Simulation summary

Within HSE06, an Ir-on-Si substitution in low quartz (silica) (in its lowest form at each charge) (remark: not checked against measurements) is found to have a lowest diagonal component of the elastic dipole tensor in its principal axes, for charge state +1 and a Fermi level at the valence band edge (positive if it swells the crystal) of -5.0 eV, an intermediate principal component of the defect elastic dipole in charge state +1, Fermi energy at the valence-band maximum, positive for a defect that expands the host of 1.8 eV and a largest principal value of the elastic dipole tensor in charge state +1 with the Fermi level at the VBM (positive for lattice expansion) of 2.9 eV.

The complex formed by a vacant O site and a F-on-O substitution in β-gallium oxide in No. 12 (in the lowest form on its migration path) was studied in PBEsol (remark: the pair may not be bound; a rival form or path lies close; not checked against measurements), where its lowest diagonal component of the elastic dipole tensor in its principal axes, for charge state +3 and a Fermi level at the valence band edge (positive if it swells the crystal) equals 3.3 eV, its intermediate principal component of the defect elastic dipole in charge state +3, Fermi energy at the valence-band maximum, positive for a defect that expands the host equals 8.1 eV and its largest principal value of the elastic dipole tensor in charge state +3 with the Fermi level at the VBM (positive for lattice expansion) equals 12.9 eV.